Within TASK, PRhTa [Pnma] is found to have a density of states within about 0.4 eV of the Fermi energy of 0.504 states/eV per atom.

The (101) surface of YGeS [P4/nmm] (10.3 Å film) was studied in r2SCAN+D3(BJ), where its vacuum work function equals 4.4 eV.

Cs3RbMg4P4 [I4mm] was studied in r²SCAN, where its m_e* equals 0.45 m_0.

Within rev-vdW-DF2, a two-dimensional crystal of Ge₂SSe [Pmc2₁] (1 layer) is found to have an average nearest-neighbor distance of 2.468 angstrom, a vertical distance between the top and bottom atoms of 2.504 angstrom, a unit-cell parameter a of 3.831 angstrom and a lattice constant b of 4.284 angstrom.